DFT results

PaSb2, (100) film, about 9 Å thick, with Pb for the outermost Sb by PBEsol -> work function 3.89 eV